Computed values

HSE06 hybrid DFT gives a vanadium atom occupying a Si lattice site adjacent to a Mg atom occupying a Si lattice site in 4H-silicon carbide (4H polytype, charge -2, spin 1/2, on the quasi-cubic site of Si and the quasi-cubic site of Si, about C1 symmetry, nucleus: Si with 4 C at 1.81 to 1.91 Å, 3.1 Å from the atom with the most spin) a net spin on the atom (in its Voronoi cell) of 0.006 electrons, a net s spin on the atom (in its PAW sphere) of 0.003 electrons and a net p spin on the atom (in its PAW sphere) of 0.004 electrons.
HSE06 hybrid DFT predicts that the O-Ti pair (Oᵢ–Ti_Hf) in monoclinic hafnia (charge +1, spin 1/2, about C1 symmetry, nucleus: Ti with 7 O at 1.88 to 2.28 Å, part of the defect, 2.96 Å from the atom with the most spin) has a net spin on the atom (in its Voronoi cell) of -0.006 electrons, a net p spin on the atom (in its PAW sphere) of -0.001 electrons and a net d spin on the atom (in its PAW sphere) of -0.006 electrons.
r2SCAN on HSE06 geometries predicts that the Se-Au pair (Se_Si–Au_Si) in silicon (Si) (charge +1, spin 1, about C3v symmetry, nucleus: Se with 3 Si at 2.42 to 2.43 Å and 1 Au at 2.74 Å, part of the defect, 2.74 Å from the atom with the most spin) (remark: the ground state is unsure) has a net spin on the atom (in its Voronoi cell) of 0.016 electrons.
r2SCAN on HSE06 geometries predicts that the H-Sc pair (Hᵢ–Sc_Hf) in ordered Hf₀.₅Zr₀.₅O₂ (space group Pc) (polar orthorhombic phase, Hf and Zr in alternate (001) planes, charge -1, spin 1/2, about C1 symmetry, nucleus: Zr with 7 O at 2.06 to 2.30 Å, with the most spin) (remark: this charge is never the stable one) has a net spin on the atom (in its Voronoi cell) of 0.322 electrons.
DD-PBE0 on HSE06 geometries predicts that Co on Zr's site in monoclinic ZrO2 (space group P21/c) (charge +2, spin 5/2, about C1 symmetry, nucleus: Zr with 7 O at 2.02 to 2.28 Å, 3.93 Å from the atom with the most spin) (remark: a lower, rearranged state exists; the ground state is unsure) has a net spin on the atom (in its Voronoi cell) of -0.021 electrons.